1. bare Ru(0001) vs. hydroxylated m-ZrO2(-111), σ(μ-OH) = 4.5 nm⁻², initial uptake of tricarbonyl(trimethylenemethane)ruthenium after the inhibitor (dimethylamino)trimethylsilane (100 Pa; a full layer wherever it stays), P_prec = 10 Pa: transition-state theory on optB88-vdW//r2SCAN+rVV10 (no better than guessing on published processes) (remark: r2SCAN+rVV10 missed its lab check on sticking probabilities; first steps on ideal surfaces, not a film's selectivity; this approach missed its lab check on selectivity; uptake on Ru(0001) is rough) log10[uptake rate on Ru(0001) / uptake rate on ZrO2] at 150 °C 33.0